Task: estimate the rev-vdW-DF2 result for adsorbed SiH3SiH2SiH2 on CoSi(100) (mixed Co/Si termination, CH2CHCH2 precoverage 3.4 nm⁻²) (slab cell with a surface area of 1.17 nm²) (remark: this method missed its lab check on clean surfaces; the layer rearranges into a higher form than its reference, and a lower one may exist; an adsorbate has partly split; an adsorbed state may be short-lived).
Answer: E_ads − E_ads(clean surface), positive if weaker 2.15 eV